With PBEsol on HSE06 bands + SOC, we obtain for B2AsSb (space group R3m) a mean μ_p within the strained plane at T = 300 K of 4672 cm² V⁻¹ s⁻¹.